DFT results

ωB97M-V//PBE0-D3(BJ) predicts that the gas-phase reaction Pd(PF3)4 → Pd(PF3)3 + PF3 (remark: not checked against measurements) has a reaction Gibbs free energy at 298 K and 1 bar of 21 kJ/mol, a reaction Gibbs free energy at 500 K and 1 bar of -20 kJ/mol and a reaction Gibbs free energy at 700 K and 1 bar of -61 kJ/mol.